DFT-r2SCAN run on Cu₃Ni [I4/mmm], neutral Hᵢ center, copper-rich, 32 atoms/cell finished: defect formation energy = 0.11 eV